MACE-MPA-0 (machine-learned potential) gives PdAg4Sn (space group C2/m, #12) (remark: without LO-TO splitting) a highest phonon wavenumber at q = 0 (without LO–TO splitting) of 147 1/cm.
PBEsol predicts that CaAsP2 (space group P-1, #2) (remark: without LO-TO splitting) has a highest phonon wavenumber at q = 0 (without LO–TO splitting) of 433 1/cm.
PET-OMat-S (machine-learned potential) predicts that SrAuAg2 (space group R3m, #160) (remark: without LO-TO splitting) has a highest phonon wavenumber at q = 0 (without LO–TO splitting) of 147 1/cm.
PBEsol predicts that BaAg2Zn2 (space group I4/mmm) (remark: without LO-TO splitting) has a highest phonon wavenumber at q = 0 (without LO–TO splitting) of 160 1/cm.
PET-OMAD-S+D3(BJ) (machine-learned potential) predicts that Sc2Se3 (space group P-3m1) (remark: without LO-TO splitting) has a highest phonon wavenumber at q = 0 (without LO–TO splitting) of 299 1/cm.
Stillinger-Weber (force field) predicts that Zn3SSeTe (space group Imm2, #44) (remark: without LO-TO splitting) has a highest phonon wavenumber at q = 0 (without LO–TO splitting) of 426 1/cm.
SevenNet-0 (machine-learned potential) gives SrMgGa4 (space group P6/mmm) (remark: without LO-TO splitting) a highest phonon wavenumber at q = 0 (without LO–TO splitting) of 134 1/cm.
PBEsol predicts that Ag3Cu4 (space group I4/mmm, #139) (remark: without LO-TO splitting) has a highest phonon wavenumber at q = 0 (without LO–TO splitting) of 237 1/cm.
PET-MAD-S 1.6 (machine-learned potential) gives NbMoRuC (space group P-6m2, #187) (remark: without LO-TO splitting) a highest phonon wavenumber at q = 0 (without LO–TO splitting) of 640 1/cm.
PBEsol predicts that BaSbAs (space group P3m1, #156) (remark: without LO-TO splitting) has a highest phonon wavenumber at q = 0 (without LO–TO splitting) of 112 1/cm.
SevenNet-0 (machine-learned potential) gives Rb2KAs (space group P63/mmc, #194) (remark: without LO-TO splitting) a highest phonon wavenumber at q = 0 (without LO–TO splitting) of 105 1/cm.
SevenNet-l3i5 (machine-learned potential) predicts that MgSc3Ni2 (space group P4/mmm) (remark: without LO-TO splitting) has a highest phonon wavenumber at q = 0 (without LO–TO splitting) of 254 1/cm.
PBEsol predicts that BiSb3Se6 (space group P21/m, #11) (remark: without LO-TO splitting) has a highest phonon wavenumber at q = 0 (without LO–TO splitting) of 201 1/cm.
PBEsol gives ordered Zr0.5Ti1.5VC3 (space group C2/m, #12) (remark: without LO-TO splitting) a highest phonon wavenumber at q = 0 (without LO–TO splitting) of 750 1/cm.
MACE-MPA-0 (machine-learned potential) predicts that Sc2TiB6 (space group P6/mmm) (remark: without LO-TO splitting) has a highest phonon wavenumber at q = 0 (without LO–TO splitting) of 825 1/cm.
MEAM (force field) predicts that Pt3Cu4 (space group I4/mmm) (remark: without LO-TO splitting) has a highest phonon wavenumber at q = 0 (without LO–TO splitting) of 199 1/cm.
PET-OMAD-S (machine-learned potential) gives K2CdSnS4 (space group I-4, #82) (remark: without LO-TO splitting) a highest phonon wavenumber at q = 0 (without LO–TO splitting) of 346 1/cm.
PBEsol gives Co3Cu4 (space group I4mm, #107) (remark: without LO-TO splitting) a highest phonon wavenumber at q = 0 (without LO–TO splitting) of 276 1/cm.
PBEsol gives CrAlF6 (space group R-3) (remark: without LO-TO splitting) a highest phonon wavenumber at q = 0 (without LO–TO splitting) of 663 1/cm.
PBEsol predicts that Ag2HgSiS3Te (space group Cm) (remark: without LO-TO splitting) has a highest phonon wavenumber at q = 0 (without LO–TO splitting) of 494 1/cm.
MACE-MPA-0 (machine-learned potential) predicts that MgLaZnIn (space group F-43m, #216) (remark: without LO-TO splitting) has a highest phonon wavenumber at q = 0 (without LO–TO splitting) of 174 1/cm.
PBEsol predicts that Ti3Zn2Ga (space group P4/mmm, #123) (remark: without LO-TO splitting) has a highest phonon wavenumber at q = 0 (without LO–TO splitting) of 264 1/cm.
Stillinger-Weber (force field) predicts that ordered ZnSe0.5Te0.5 (space group Cm, #8) (remark: without LO-TO splitting) has a highest phonon wavenumber at q = 0 (without LO–TO splitting) of 319 1/cm.
PET-OMAD-S+D3(BJ) (machine-learned potential) predicts that ZnPSeS2 (space group C2/m) (remark: without LO-TO splitting) has a highest phonon wavenumber at q = 0 (without LO–TO splitting) of 560 1/cm.
PBEsol gives TaNb2Mo5 (space group I4/mmm, #139) (remark: without LO-TO splitting) a highest phonon wavenumber at q = 0 (without LO–TO splitting) of 261 1/cm.
PET-OMat-S (machine-learned potential) gives CaNiAgGe (space group P4/nmm) (remark: without LO-TO splitting) a highest phonon wavenumber at q = 0 (without LO–TO splitting) of 251 1/cm.
PBEsol gives Zr3Mn2Au (space group P4/mmm, #123) (remark: without LO-TO splitting) a highest phonon wavenumber at q = 0 (without LO–TO splitting) of 240 1/cm.
PET-OMat-S (machine-learned potential) gives RuRh5Al6 (space group Immm, #71) (remark: without LO-TO splitting) a highest phonon wavenumber at q = 0 (without LO–TO splitting) of 356 1/cm.
PBEsol gives In5N2AsSb2 (space group Cm, #8) (remark: without LO-TO splitting) a highest phonon wavenumber at q = 0 (without LO–TO splitting) of 506 1/cm.
rVV10 predicts that CaTlTeI (space group R3m) (remark: without LO-TO splitting) has a highest phonon wavenumber at q = 0 (without LO–TO splitting) of 184 1/cm.
PET-OMAD-S (machine-learned potential) gives Ag3AuSe2 (space group R32) (remark: without LO-TO splitting) a highest phonon wavenumber at q = 0 (without LO–TO splitting) of 199 1/cm.
SevenNet-l3i5 (machine-learned potential) gives Pb3SSe2 (space group C2/c, #15) (remark: without LO-TO splitting) a highest phonon wavenumber at q = 0 (without LO–TO splitting) of 171 1/cm.